Calculated properties

clean CoSi₂(111) surface with Si–Co–Si trilayer termination, Cl atom (bonded to Mo, and to Si and Co of the surface; one of 2 alike) of intact adsorbed MoCl5, surface coverage 0.91 nm⁻² by r²SCAN+rVV10 (remark: at best metastable, as a reacted form is lower) => r(Cl-Mo) 2.53 Å, adsorbate–surface Cl–Si bond length 2.41 Å, adsorbate–surface Cl–Co bond length 2.44 Å, height relative to the topmost heavy atom of the surface before adsorption 1.8 Å